First-principles data

We ran r2SCAN on RbNdTa2O7 (space group P4/mmm) and found that its density is 6.99 g/cm3 and its energy above the convex hull of competing phases is 42 meV/atom.
When Rb7Mn4F18 (space group R3m) is calculated with r²SCAN+U, the density is 3.12 g/cm3 and the energy above the convex hull of competing phases is 54 meV/atom.
We ran r2SCAN on CaNiSn (space group P213) and found that its density is 5.09 g/cm3, its energy above the convex hull of competing phases is 100 meV/atom, its cohesive energy per atom is 3.73 eV atom⁻¹ and its Fermi-level density of states is 0.41 per eV per atom.
We ran r²SCAN+rVV10 on CsKRb₂S₄ (space group C2) and found that its density is 2.74 g/cm3, its energy above the convex hull of competing phases is 23 meV/atom and its cohesive energy per atom is 3.06 eV atom⁻¹.
We ran r²SCAN+U on MgFe2F6 (space group Cmmm) and found that its density is 3.91 g/cm3.
We ran r2SCAN on BiCs₃F₆ (space group P4₂/m) and found that its density is 4.17 g/cm3, its energy above the convex hull of competing phases is 45 meV/atom and its cohesive energy per atom is 3.75 eV atom⁻¹.
We ran PBEsol on Si (space group P2/m) and found that its density is 2.09 g/cm3. When Si (diamond, Fd-3m) is measured, the density is 2328 kg/m³ (298 K).
When KLiS (space group P4/nmm) is calculated with PBE, the density is 1.97 g/cm3, the energy above the convex hull of competing phases is -26 meV/atom and the cohesive energy per atom is 3.09 eV atom⁻¹.
We ran PBE on K2CO3 (space group P63/mmc) and found that its density is 2.22 g/cm3, its energy above the convex hull of competing phases is 7 meV/atom and its cohesive energy per atom is 4.93 eV atom⁻¹. In experiments on K2CO3 (P21/c), the density is 2.4 g/cm³.
We ran PBE on IrTi₃ (space group Pm-3m) and found that its density is 8.68 g/cm3, its cohesive energy per atom is 6.19 eV atom⁻¹ and its Fermi-level density of states is 1.60 per eV per atom.
We ran r²SCAN+rVV10 on Mg₂P₂Pb (space group P-3m1) and found that its density is 4.69 g/cm3, its energy above the convex hull of competing phases is 41 meV/atom and its cohesive energy per atom is 3.29 eV atom⁻¹.
When CsCuH2 (space group I4/mcm) is calculated with r2SCAN, the density is 3.83 g/cm3 and the cohesive energy per atom is 2.38 eV atom⁻¹.
We ran r2SCAN on ScNi2 (space group Fd-3m) and found that its density is 6.71 g/cm3, its cohesive energy per atom is 4.93 eV atom⁻¹ and its Fermi-level density of states is 0.625 per eV per atom.
When AlCaMg (space group Cmcm) is calculated with r2SCAN, the density is 2.08 g/cm3, the energy above the convex hull of competing phases is 34 meV/atom, the cohesive energy per atom is 2.68 eV atom⁻¹ and the Fermi-level density of states is 0.53 per eV per atom.
We ran r2SCAN on β-BMo (space group Cmcm) and found that its density is 8.61 g/cm3, its energy above the convex hull of competing phases is 12 meV/atom, its cohesive energy per atom is 6.42 eV atom⁻¹ and its Fermi-level density of states is 0.43 per eV per atom. When BMo (Cmcm) is measured, the density is 8.4 g/cm³ (β).
When Ba2Rh9Cd2Zn6 (space group R-3m) is calculated with r2SCAN, the density is 9.25 g/cm3, the energy above the convex hull of competing phases is 101 meV/atom, the cohesive energy per atom is 3.65 eV atom⁻¹ and the Fermi-level density of states is 0.69 per eV per atom.